crystal  space group  case  theory  remark  result
low-density amorphous structure of InGaZnO4 at 5.24 grams per cubic centimetre  -  O atom (bonded to 2 In and 1 Ga; 3.77 Å from the defect) at interstitial H (charge -1; as H on metal; nearest metals Ga at 1.6 Å, Ga at 2.5 Å, In at 2.7 Å, Ga at 3.2 Å and Ga at 3.8 Å)  LAK on r²SCAN geometries  such values missed their lab check; a learned potential made the glass; usually not the lowest form at this charge  ¹⁷O C_Q 4.88 MHz
an O vacancy in amorphous Ga-Zn oxide (Ga:Zn = 1:2)  -  mean over 5 sites with 1 Ga + 2 Zn around the O site  HSE06  a learned potential made the glass; probably too shallow; leaves out levels buried in the valence band  occupied defect-state KS energy minus CBM energy, charge 0 -1.97 eV
Al  Fm-3m  under a constant hydrostatic pressure of 4 GPa, in shear on (111) along [11-2], other stresses relaxed, stress and strain counted from the hydrostatic state  r²SCAN  past the first instability in r2SCAN  relative change in shear-plane spacing at 17.5% shear strain 2.2 %; relative change in shear-plane spacing at 21% shear strain 3.0 %; relative change in shear-plane spacing at 24.5% shear strain 3.6 %
aqueous cleavage of the Si-Si bond of SiH3-SiH3 (a cluster model of silicon) by OH⁻ with N(CH3)4⁺  -  3 extra explicit H2O, [preassociated etchant] = 1 M, associative mechanism  LC-ωPBE-D3(BJ)/SMD//B3LYP-D4  this method missed its lab check  G_rel of the product complex (25 °C, reference: infinitely separated reactants) -65.9 kJ/mol